{"formula": "4H-silicon carbide", "case": "Co on the Si site, Si_h site, net magnetic moment 1 μB at q = 0 and 2 μB at q = -1, not the lowest-energy form but a metastable one at q = -1", "xc": "HISS", "remark": "such values missed their lab check", "emission FWHM at 0 K for electron capture in charge state 0 [eV]": 0.38, "emission bandwidth at 0 K for hole capture by a center of charge -1 [eV]": 0.37}
{"formula": "reaction SiN(CH3)2* → N(CH3)2* + Si* on Si-terminated IrSi(011) (axes b < a < c)", "xc": "harmonic transition-state theory on optB88-vdW//rev-vdW-DF2", "remark": "the same calculation in rev-vdW-DF2 missed its lab check on barriers", "log10 of the forward rate constant in s⁻¹ at 200 °C": 10.6, "log10 of the forward rate constant in s⁻¹ at 300 °C": 11.1, "log10 of the forward rate constant in s⁻¹ at 400 °C": 11.4, "log10(k_rev/s⁻¹) at 300 °C, per site at unit coverages": 10.6}